crystal  case  method  remark  result
clean TiN (100) facet  dicarbonyl(cyclopentadienyl)(ethyl)ruthenium adsorbed on a full inhibitor layer of bis(dimethylamino)dimethylsilane (bound by SiMe2(NMe2)2 → SiC4H12N* + C2H6N*; 1.1 per nm²), less one molecule per cell,, lateral cell area: 1.78 nm²  transition-state theory on rev-vdW-DF2//r2SCAN+rVV10  not checked against measurements; with estimated vibrations  Arrhenius parameter Ea of molecular desorption at 250 °C 0.84 eV; lg(k_des/s⁻¹), molecular desorption, T = 150 °C 9.0; lg(k_des/s⁻¹), molecular desorption, T = 250 °C 11.0; lg(k_des/s⁻¹), molecular desorption, T = 350 °C 12.2
hydroxylated m-HfO2(-111) (2.3 terminal OH/nm², 2.3 bridging OH/nm²)  reaction O-H* + Hf(NMe2)4 → O-Hf(NMe2)3* + HNMe2 (Hf(NMe2)4 = tetrakis(dimethylamido)hafnium) at a full inhibitor layer of (dimethylamino)trimethylsilane (bound by SiMe3(NMe2) + H* → SiC3H9* + C2H7N; 3.1 per nm²), less one molecule per cell,, lateral cell area: 1.31 nm²  optB88-vdW//r2SCAN+rVV10  not checked against measurements; a surface atom is drawn up, over an unknown barrier; the reference layer relaxed to a lower form  energy of the adsorbed products relative to the separated reactants -0.22 eV